When a (110)-oriented RuRh2Pd surface (P4/mmm, #123) (7.6-Å-thick slab) is calculated with mTASK, the calculated energy band gap is 0.00 eV.
When a (110)-oriented RuNbO4 surface (I41md, #109) (7.2-Å-thick slab) is calculated with GGA-PBEsol, the calculated energy band gap is 0.00 eV.
When an Au substitutional on Pt (Au_Pt) (site 1 of 2) in Ni3Ti-type TiPt3 (8.33% Au-doped) is calculated with r2SCAN+SOC, the DOS within ~0.4 eV of EF is 0.554 states/eV per atom.
When the (10-11) surface of AlB2-type TiB2 (P6/mmm) (12.1 Å film) is calculated with LDA, the DOS within ~0.2 eV of EF is 0.256 states/eV per atom.
We ran r²SCAN on LiCu2AgCl4 (I-4, #82) and found that its ΔEf is -0.93 eV atom⁻¹.
When a Pt substitutional on Cu (Pt_Cu) in B2 PdCu (substitution level 1/16) is calculated with r2SCAN+SOC (remark: doubtful), the DOS within ~0.4 eV of EF is 0.890 states/eV per atom.
We ran HISS on a (110) slab of MgScRhPd (ca. 11 Å thick, outermost magnesium exchanged for lithium) and found that its DOS within ~0.2 eV of EF is 0.367 states/eV per atom.
We ran OFR2 on an As substitutional on Ir (As_Ir) in pyrite-type iridium dioxide (substitution level 1/16) (remark: doubtful: it includes the strain energy of another functional's geometry) and found that its substitution energy is 0.06 eV.
We ran MACE-MPA-0 (machine-learned potential) on Pt5PdCu6 (P2/m, #10) (remark: without LO-TO splitting) and found that its highest phonon wavenumber at q = 0 (without LO–TO splitting) is 209 cm-1.
When Ge substituting for Si in CaAl2Si2 (P63/mmc) (1 in 12) is calculated with r2SCAN+SOC, the substitution energy is -0.30 eV.
We ran r2SCAN+rVV10 on a (110)-oriented Ta3Au surface (P4/mmm, #123) (7.1-Å-thick slab) and found that its work function φ is 4.68 eV.
We ran HSE on Ta2Co2AlSb (I-42d) and found that its calculated energy band gap is 1.37 eV.
When the (100) surface of Cu7Al3 (C2/m) (19.2 Å film) is calculated with LDA, the work function φ is 4.40 eV.
We ran MVS on a Cd substitutional on Ti (Cd_Ti) in rock-salt titanium monocarbide (substitution level 1/16) and found that its DOS within ~0.4 eV of EF is 0.203 states/eV per atom.
We ran MS1 on ordered Hf0.5Zr1.5TiNi (I4mm, #107) (remark: doubtful: it includes the strain energy of another functional's geometry) and found that its enthalpy of mixing ΔH_mix from the P4/mmm end members Hf2TiNi and Zr2TiNi is -0.028 meV/atom.
We ran rMS-RPBEl on AuCuIn (I4/mmm, #139) and found that its DOS within ~0.2 eV of EF is 0.326 states/eV per atom.